{"formula": "AlCa2", "sg": "I4/mmm", "xc": "r2SCAN meta-GGA", "optical reflectivity R at 450 nm [%]": 42, "optical reflectivity R at 550 nm [%]": 67, "optical reflectivity R at 633 nm [%]": 69, "optical reflectivity R at 650 nm [%]": 69}
{"formula": "MgCe2Rb3S6", "sg": "C2/m", "xc": "r2SCAN+rVV10", "plasma frequency [eV]": 0.14, "Fermi velocity vF (rms) [×10⁵ m/s]": 0.12, "electrical resistivity times electron MFP [×10⁻¹⁶ Ω m²]": 335, "smallest intraband plasma frequency [eV]": 0.03, "plasma frequency along the direction where it is highest [eV]": 0.17, "best-axis ρλ [×10⁻¹⁶ Ω m²]": 224}
{"formula": "VTiSb", "sg": "I4/mmm", "xc": "r2SCAN meta-GGA", "Ti-3d N(EF) per eV per Ti atom": 1.04, "V-3d N(EF) per eV per V atom": 0.66, "Sb-5s N(EF) per eV per Sb atom": 0.005, "Sb-5p N(EF) per eV per Sb atom": 0.065}
{"formula": "Fe2CoSr3O9", "sg": "C2/m", "xc": "r2SCAN+U", "elastic stiffness constant C11 [GPa]": 271, "elastic stiffness constant C12 [GPa]": 88.0, "elastic stiffness constant C13 [GPa]": 79.9, "elastic stiffness constant C22 [GPa]": 279, "elastic stiffness constant C23 [GPa]": 83.5, "elastic stiffness constant C33 [GPa]": 293}